Q: What does DFT-r2SCAN give for a (100)-oriented film of IrCu (about 11 Å thick ({111} on the underlying cubic axes), with Pt for the outermost Cu)?
A: The electronic DOS in a window of about ±0.2 eV centered on the Fermi energy is 1.095 states/eV per atom.

Task: estimate the DFT-r2SCAN result for monoclinic Ba$_6$Au$_3$Cu$_9$Zn$_2$As$_{10}$ [C2, No. 5] (close pair).
Answer: minimum Zn–Zn separation 2.945 Å